Computed values

[GFN1-xTB (tight binding)] ordered Sn₀.₂Si₀.₈C (I4̄m2, no. 119): transverse acoustic velocity v_T in polycrystalline form = 5.372 km s⁻¹, Debye temperature from elastic wave velocities = 782.8 K
[HSE06 hybrid DFT] TiS2, sheet: ionization energy = 6.19 eV
[SevenNet-0 (machine-learned potential)] Pb₂ZrSnO₆ (Cm, no. 8): energy relative to the P4mm phase = -4.90 meV per atom
[PBE0] KScHf2O6 (Amm2): calculated energy gap = 5.94 eV